DFT results

When Al2PtLi (Fm-3m) is calculated with LDA, the min. optical phonon freq. at Γ (imag. as negative) is 200.7 cm-1.